Computed values

slab model of the orthorhombic Pca21 ZrO2 (001) surface (free-standing, 6 cation layers), polar axis c, 1×2 cell, with 2 × (OH⁻ added on the positive face and H⁺ added on the negative face), doped with 2 N for O and 1 O vacancy per 53 Å² cell, dopants in the middle layers
functional: r²SCAN+rVV10
remark: not checked against measurements; the doped film is only metastable
mean number of cations bound to N: 4
mean N bond distance: 2.180 Å
average Bader charge on the nitrogen atoms: -1.65 e
distance between the two closest N atoms: 2.90 Å
closest N-to-O-vacancy distance: 4.20 Å
change in bond vectors far from the dopant atoms (mean): 0.13 Å

alpha-quartz SiO2 (space group P3221), Nb on Si's site, in its lowest form at each charge
functional: HSE
remark: the supercell may bias an open shell's anisotropy; not checked against measurements
dE_f/dε for biaxial strain in the (001) plane, tension positive, q = 0: -36 meV/%
rate of change of the formation energy with uniaxial-stress tensile strain along [100], q = 0, lowest value over orientations: -30 meV/%
strain sensitivity of the defect formation energy under [100] uniaxial tensile stress, signed maximum over orientations (q = 0): 5 meV/%

a single Pd adatom on Mo(110)
functional: transition-state theory on PBEsol with r²SCAN+rVV10's prefactor
remark: the same calculation in r2SCAN+rVV10 missed its lab check on barriers
Γ_hop per path in the easiest direction at 25 °C: 26000 s⁻¹
Γ_hop per path in the easiest direction at 100 °C: 930000 s⁻¹
Γ_hop per path in the easiest direction at 250 °C: 5.5e+07 s⁻¹
Γ_hop per path in the easiest direction at 400 °C: 5.2e+08 s⁻¹

polar Pca2₁ phase of HfO2 with 3.12 cat.% Ba and compensating vacancies on 1.56% of O sites, (001) film, +3% biaxial strain, one Hf31BaO63 SQS
functional: r²SCAN+rVV10
crystal volume per cation-sublattice site: 34.94 Å³
average anion off-centring along the polar direction, relative to the fluorite sites: 0.237 Å
mean of the two in-plane normal stresses (positive in tension): 10.4 GPa

the product complex of the gas-phase ligand exchange ZrF4 + AlI3 → ZrF3I + AlFI2, singlet
functional: ωB97M-V//ωB97X-D3(BJ)
remark: not checked against measurements
enthalpy at 298 K with respect to the infinitely separated reactants: -133.5 kJ mol⁻¹

fcc La (space group Fm-3m)
functional: RPBE + Boltzmann transport with electron-phonon scattering
remark: the structure isn't fully relaxed; the lattice has imaginary phonons at 295 K in one or more functionals; the mean free path is too short for Boltzmann transport to be reliable
intrinsic (phonon-limited) resistivity ρ at 295 K: 87.0 μΩ·cm
electron mean free path at 295 K, ρλ/ρ_ph: 0.983 nm

fluorinated bixbyite In2O3(111), with 3.4 bridging F per nm², etch step *InF2 + HF(g) → *InF2-F + H (on 1 O) (HF splitting its H-F bond), 1.78 nm² cell
functional: r²SCAN+rVV10
remark: not checked against measurements
reactant adsorption energy (negative if bound): -1.12 eV
product energy minus the sum of the isolated reactant energies: -1.12 eV

CH3CH2C adsorbed on Si-terminated ZrSi2(021) (axes c < a < b)
functional: rev-vdW-DF2
minimum adsorbate–surface C–Si distance: 1.89 Å
minimum adsorbate–surface C–Zr distance: 2.53 Å
maximum C–C bond distance in the adsorbate: 1.56 Å
max. C-H bond length (adsorbate): 1.11 Å